First-principles data

* (001) cubic Co surface (space group Fm3̄m), 19.1 Å slab: LDA D(E) averaged from about 0.2 eV below to about 0.2 eV above E_F 1.251 states/eV per atom, degree of spin polarisation around E_F -67.92 %, largest local magnetic moment (spin contribution) 1.757 Bohr magnetons